First-principles data

Within DFT-PBEsol, LiCNS [Pnma, no. 62] is found to have a calculated E<sub>gap</sub> of 3.4 eV.

the NbTiO<sub>4</sub> (100) surface [Pmma, no. 51] (film thickness 7.8 Å) was studied in N12, where its calculated E<sub>gap</sub> equals 0.0 eV.